an O vacancy near the interface of monoclinic ZrO2(001) on amorphous SiO2, 1.9 Å into the amorphous SiO2 from interface 2, at a site bonded to 2 Si by HISS (remark: one site in one model; not converged with the cell's size; the same calculation in HSE06 missed its lab check) => (+2/0) charge transition level above the VBM of monoclinic ZrO2 3.42 eV